Computed values

Within HSE06 on r²SCAN geometries, a Zn atom (bonded to 4 O; 3.28 Å from the defect) at interstitial H (charge -1; as a hydroxyl; nearest metals Ga at 2.4 Å, In at 2.5 Å, In at 2.8 Å, In at 3.2 Å and Zn at 3.3 Å) in non-crystalline InGaZnO4 formed by cooling at 3 kelvin per picosecond (remark: such values missed their lab check; a learned potential made the glass; it may ionize in a larger cell; metals trap two of the electrons, and in HSE06 such forms are almost never as stable as charge +1; includes a lasting rearrangement of the glass) is found to have a ⁶⁷Zn quadrupole coupling C_Q (eQV_zz/h) of -28.0 MHz.